Formula; Symmetry; Method; ΔE_f [eV atom⁻¹]
RaGe3; P63/mmc; r2SCAN; -0.32